## gaseous Sc(NH2)3, name: triamidoscandium
ωB97M-V//ωB97X-D3(BJ) results
remark: the ion is at best metastable
Sc 4s share of the extra electron's orbital in the relaxed anion: 37 %
Sc 3d share of the extra electron's orbital in the relaxed anion: 22 %
share of the extra electron's orbital in the relaxed anion that lies outside the free atoms' occupied shells: 37 %
root-mean-square radius of the extra electron's orbital in the relaxed anion: 3.1 Å

## H3PO4-mediated Si–N bond cleavage in the Si(NHSiH3)F2-NHSiH3 cluster model of SiN_x in water, with 3 extra explicit water molecules and 1 M etchant, via an associative route
PBE0-D3(BJ)/SMD//B3LYP-D4 results
remark: this method missed its lab check
Gibbs energy of the product complex relative to the separated reactants (25 °C): -31.2 kJ/mol

## tetragonal (P42/nmc) HfO2 with Y on 6.25% of the cation sites and Ta on 6.25% of the cation sites, clamped to the polar phase's (001) plane at 0% biaxial strain, in its own lowest orientation, one quasi-random Hf28Y2Ta2O64 cell
r²SCAN+rVV10 results
remark: not checked against measurements; the tetragonal cell is distorted, and is tetragonal only on average
computed band gap (counting any defect levels): 4.38 eV

## gas-phase dissociation Ni(OMe)2⁻ → Ni(OMe) + OCH3⁻
ωB97M-V//ωB97X-D3(BJ) results
remark: not checked against measurements
dissociation energy at 0 K: 3.66 eV

## WAlB MAB phase
RPBE + Boltzmann transport results
remark: the same calculation in r2SCAN missed its lab check
phonon-limited resistivity at 673 K (along a): 33.1 μΩ cm
phonon-limited resistivity at 673 K (along b): 153 μΩ cm
phonon-limited resistivity at 673 K (along c): 56.1 μΩ cm
phonon-limited resistivity at 673 K (averaged over directions): 55.0 μΩ cm

## Ag on Pd's site in free-standing monolayer PdSe2 (pentagonal)
dielectric-dependent range-separated hybrid r²SCAN results
most stable charge with Fermi level in mid gap: 0.00 e
highest stable charge: 1 e
lowest stable charge: -1 e

## α-cristobalite SiO2(101) with a single-silanol density of 4.9 nm⁻², band of the bend of OH bonded to Hf and Si (the lower in wavenumber of 2 such; one mode per cell) at the reacting site before the step Hf-O-H* + HfCl4 → Hf-O-HfCl3* + HCl (earlier: HfCl4 binds at O-H and loses Cl as HCl, then H2O replaces the grafted group's Cl with OH, releasing HCl (three times)), cell area 1.6 nm²
PBEsol results
remark: such values missed their lab check in r2SCAN+rVV10; less sure, as it couples to atoms that were held
harmonic wavenumber: 546 cm-1

## bare TiN(100) slab, MoO2Cl2 adsorbed on a full inhibitor layer of ethanethiol (bound by EtSH → C2H5S* + ½ H2; 5.0 per nm²), A = 1.78 nm², P = 10 Pa
transition-state theory on optB88-vdW//r²SCAN+rVV10 results
remark: not checked against measurements; with estimated vibrations
log10 of the equilibrium fractional coverage by the intact molecule, ignoring reactions (400 °C): -10.7